Computed values

A (110) slab of L10 FeNi (P4/mmm, no. 123) (t_film = 5.2 Å) was studied in r²SCAN (remark: doubtful: it includes the strain energy of another functional's geometry), where its E_surf equals 2.53 J/m².
rhombohedral ordered In0.5GaAl0.5O3 (R-3, no. 148) was studied in r²SCAN+D4, where its heat of formation equals -2.28 eV per atom.
Within GGA-PBEsol, monoclinic Hg1 Pb1 S1 Se1 (P2/m, no. 10) is found to have a calculated bandgap of 0.93 eV.
Within r²SCAN, a neutral silver vacancy defect (VAg) (next to 7 Ag, 1 Ga and 4 Sn) in monoclinic Ag4 Ga1 Sn1 (C2/m, no. 12) (supercell of 24 atoms) is found to have an electronic density of states near the Fermi level (within about 0.4 eV) of 0.278 states/eV per atom.
A gold-on-cadmium substitution (AuCd) in monoclinic Cd1 Ge2 Na2 S6 (Cc, no. 9) (substituted fraction x = 1/4) was studied in r²SCAN, where its net spin magnetic moment per cell equals 1 Bohr magnetons and its largest atomic spin magnetic moment equals 0.265 Bohr magnetons.
Within BEEF-vdW, the (010) surface of Ta5Ru6Pt (Immm) (10.2 Å film) (remark: doubtful: it includes the strain energy of another functional's geometry) is found to have an E_surf of 2.50 J/m².
Within PBEsol+DMFT, a (100) slab of tetragonal Fe2 Ge2 Y1 (I4/mmm, no. 139) (t_film = 5.9 Å) is found to have a largest paramagnetic-state d-shell local moment at long times of 1.485 Bohr magnetons, a largest instantaneous d-shell magnetic moment of 2.125 Bohr magnetons and a quasiparticle mass enhancement factor m*/mb of 3.229.
Neutral silver on the palladium site (AgPd) (site 2 of 4) in tetragonal Ag1 Pd9 Zn2 (P4/mmm, no. 123) (supercell of 48 atoms) was studied in r²SCAN, where its mean outward relaxation of the nearest neighbours around the defect equals 0.020 Å and its largest displacement magnitude among host-lattice atoms equals 0.048 Å.
Within HSE06, Cu2AgInTiSe4 (P-42m) is found to have a density ρ of 5.065 g/cm3, a mean nearest-neighbour distance of 2.517 Å, an a-axis length of 5.995 Å, a lattice parameter c of 6.509 Å, an average distance from Ag to its 4 nearest neighbors of 2.763 Å and an average distance from Cu to its 4 nearest neighbors of 2.504 Å.
A neutral hafnium vacancy defect (VHf) (site 3 of 3) in monoclinic Hf5 N6 Sc1 (C2/m, no. 12) (supercell of 36 atoms) was studied in r²SCAN, where its mean outward relaxation of the nearest neighbours around the defect equals 0.095 Å and its largest displacement magnitude among host-lattice atoms equals 0.119 Å.
A neutral zirconium vacancy defect (VZr) (next to 12 Mn and 4 Zr) in trigonal Ga1 Mn8 Zr3 (P3m1, no. 156) (supercell of 36 atoms) was studied in HISS, where its electronic density of states near the Fermi level (within about 0.4 eV) equals 0.383 states/eV per atom, its spin polarization P close to the Fermi level equals -15.73 % and its largest atomic spin magnetic moment equals 3.690 Bohr magnetons.
Within rev-vdW-DF2, a (11-20) slab of trigonal C3 Ta1 V1 W1 (P3m1, no. 156) (t_film = 6.1 Å) (remark: doubtful: it includes the strain energy of another functional's geometry) is found to have an E_surf of 3.23 J/m².